DFT results

We ran HSE06 on a Si atom (bonded to 1 H at 1.46 Å and 3 O at 1.63 to 1.65 Å; bonded to the added H; 1.9 Å into the amorphous SiO2 from the interface) at a regular Si-Si bond with added H (charge -1; 0.5 Å into the Si from the interface) in a stack of SiO2/Si(001) stack (structure 3) (remark: one small model of the interface; the passivant doesn't stay bonded at the defect; the named bond stays whole, and another breaks) and found that its intrinsic-atomic-orbital (IAO) charge of Si (ground state) is 1.54 e.
We ran HSE06 on a Si atom (bonded to 4 C at 1.80 to 1.92 Å; 1.8 Å from the defect's centre; 1.3 Å into the 4H-SiC from the interface at the C face (000-1) of 4H-SiC) at a C dangling bond (backed by three Si) (charge -1; 0.7 Å into the 4H-SiC from the interface at the C face (000-1) of 4H-SiC) in a stack of SiO2/4H-SiC (polar faces, model 3) (remark: one small model of the interface) and found that its intrinsic-atomic-orbital (IAO) charge of Si (ground state) is 1.05 e.